CuSnBiSe3 [P21/m], neutral V_{Sn} defect, 24-atom cell, from the pure elements by LDA (remark: doubtful: it includes the strain energy of another functional's geometry) → energy of formation 0.98 eV
Rb2CoI4 [P21/m] by rSCAN → computed max. energy gap near EF 1.666 eV, computed gap between the highest occupied and lowest unoccupied levels 1.666 eV
Pt3Cu2 [R-3m] by r2SCAN → atomic volume 14.0 Å^3/atom
ordered Ga0.875Al0.125P0.5As0.5 [P3m1] by HSE06 (remark: doubtful: it includes the strain energy of another functional's geometry) → enthalpy of formation -0.50 eV/atom
B2 MnPd, Na_{Pd} defect, 1 in 16 by PBEsol (remark: doubtful: the result may have an error that comes from the set-up or the analysis) → maximum site-projected spin moment 3.869 μ_B
Ca2MgCu4Ga3 [C222], Au_{Cu} defect (site 2 of 3), 1 in 12 by r2SCAN+SOC → density of states within about 0.4 eV of the Fermi energy 0.441 states/eV per atom
In2GeSTe2 [P3m1], neutral In vacancy (next to 3 S and 3 Te), 24-atom cell, from the pure elements by LDA (remark: doubtful: it includes the strain energy of another functional's geometry) → energy of formation 0.65 eV
Ge2Bi2Te5 [R3m], In substituting for Ge (site 2 of 2), 1 in 8 by r2SCAN (remark: doubtful: the moment doesn't fit the electron count, so bands are partly filled on this k-mesh) → total spin moment per cell 0.646 μ_B, maximum site-projected spin moment 0.078 μ_B
BaLaRu2Ge2 [P4mm], neutral V_{Ge} defect (site 2 of 2), 24-atom cell, from the pure elements by PBEsol → energy of formation 3.56 eV
Pt4Cu [R-3m] by PET-OMat-S (machine-learned potential) → single-crystal elastic constant C44 38.22 GPa, VRH Poisson's ratio 0.380, polycrystalline longitudinal sound velocity 3.958 km/s, polycrystalline transverse sound velocity 1.744 km/s, θD^el 237.9 K
Ta2W3Si10 [C2/m], (001) surface, 10.2 Å film by LDA → computed band gap 0.00 eV
YScTe (1 0 0) surface [P4/nmm], 6.3 Å film by r2SCAN → ⟨dNN⟩ 3.070 Å, film thickness t from the outermost nuclear positions 4.517 Å, shortest interatomic contact 3.041 Å
NaLiMnS2 [P1] by r2SCAN → cell parameter a 4.012 Å, unit-cell edge length b 4.012 Å, lattice parameter c 6.743 Å
Co2HfSi2 [I4/mmm], In_{Hf} defect, 20% In by r2SCAN → density of states within about 0.4 eV of the Fermi energy 0.496 states/eV per atom
Zr3Ni2Si4 [C2/m], neutral V_{Zr} defect (12-fold site), 27-atom cell by r2SCAN → mean radial displacement of the defect's first coordination shell (positive outward) 0.003 Å, largest host-atom relaxation distance 0.204 Å
MgAu4Zn2Al [R-3m], Pb_{Al} defect, 1 in 4 by HSE06 → density of states within about 0.4 eV of the Fermi energy 0.225 states/eV per atom